orthorhombic Ag2CdGeSe2Te2 (#42) | MACE-MPA-0+D3(BJ) (machine-learned potential) | mean atomic volume: 29 A^3/atom